Computed values

Compound & Case & Theory & Remark & ⁶⁹Ga A-tensor eigenvalue of least magnitude [MHz] & Intermediate-magnitude principal value of the ⁶⁹Ga hyperfine tensor [MHz] & Largest-magnitude principal value of the ⁶⁹Ga hyperfine tensor [MHz] \\
\hline
hexagonal GaN & defect pair of calcium at the gallium position and manganese at the gallium position (Ca_Ga–Mn_Ga), charge -1, spin 2, about Cs symmetry, nucleus: Ga with 4 N at 1.94 to 1.95 Å, 3.12 Å from the atom with the most spin, mean of 2 alike & HSE06 hybrid DFT & the isotropic part lacks core polarization & 8.21 & 8.47 & 10.4 \\
beta-Ga₂O₃ & beryllium at the gallium position (Be_Ga), charge 0, spin 1/2, on the Ga site with 4 O at a mean 1.84 Å, about Cs symmetry, nucleus: Ga with 6 O at 1.94 to 2.09 Å, 4.19 Å from the atom with the most spin, mean of 2 alike & HSE06 hybrid DFT & the isotropic part lacks core polarization & -2.64 & -3.24 & -3.39 \\